Task: estimate the ωB97X-D3(BJ) result for gaseous MnO⁺ (quintet, cation of: manganese monoxide).
Answer: Mn-O internuclear distance 1.736 Å